Computed values

r2SCAN+U with the gap of VASP's G0W0 from r2SCAN, with independent particles predicts that CuLiO2 [R-3m] (gap: G0W0, wavelength: 365, period: 100, width: 30, height: 150) has a film's refractive index n at 365 nm of 2.22 and a film's extinction coefficient k at 365 nm of 2.62.
r2SCAN with the gap of HSE06, with independent particles predicts that SnWO4 [Pnna] (gap: HSE06, wavelength: 365, period: 100, width: 30, height: 150) has a film's refractive index n at 365 nm of 2.99 and a film's extinction coefficient k at 365 nm of 0.53.
PBEsol, with independent particles gives Hf5Si3B [P6_3/mcm] (gap: HSE06, wavelength: 365, period: 100, width: 30, height: 150) a film's refractive index n at 365 nm of 2.89 and a film's extinction coefficient k at 365 nm of 2.64.
r2SCAN+rVV10 with the gap of HSE06, with independent particles predicts that Mo5Zn2Te12 [Fmm2] (gap: HSE06, wavelength: 365, period: 100, width: 30, height: 150) has a film's refractive index n at 365 nm of 3.73 and a film's extinction coefficient k at 365 nm of 1.62.
r2SCAN, with independent particles gives GaIn4Ru20Sc15 [I4/m] (gap: HSE06, wavelength: 365, period: 100, width: 30, height: 150) a film's refractive index n at 365 nm of 3.51 and a film's extinction coefficient k at 365 nm of 2.60.
r2SCAN, with independent particles predicts that Ir3TaH [Pm-3m] (gap: HSE06, wavelength: 365, period: 100, width: 30, height: 150) has a film's refractive index n at 365 nm of 3.99 and a film's extinction coefficient k at 365 nm of 4.31.
r2SCAN with the gap of HSE06, with independent particles predicts that Bi2SeS2 [Pnma] (gap: HSE06, wavelength: 365, period: 100, width: 30, height: 113) has a film's refractive index n at 365 nm of 4.30 and a film's extinction coefficient k at 365 nm of 2.28.
r2SCAN+rVV10 with the gap of HSE06, with independent particles gives RhTe3 [P2_1/c] (gap: HSE06, wavelength: 365, period: 100, width: 30, height: 150) a film's refractive index n at 365 nm of 3.12 and a film's extinction coefficient k at 365 nm of 3.21.
r2SCAN, with independent particles predicts that ScRh3C [Pm-3m] (gap: HSE06, wavelength: 365, period: 100, width: 30, height: 150) has a film's refractive index n at 365 nm of 3.35 and a film's extinction coefficient k at 365 nm of 2.98.
r2SCAN+rVV10, with independent particles predicts that Ru3Ag2Te6S [Pmn2_1] (gap: HSE06, wavelength: 365, period: 100, width: 30, height: 150) has a film's refractive index n at 365 nm of 3.40 and a film's extinction coefficient k at 365 nm of 2.64.
r2SCAN+rVV10 with the gap of G0W0 from r2SCAN, with independent particles gives RhAsSe [P213] (gap: G0W0, wavelength: 365, period: 100, width: 30, height: 150) a film's refractive index n at 365 nm of 3.90 and a film's extinction coefficient k at 365 nm of 2.97.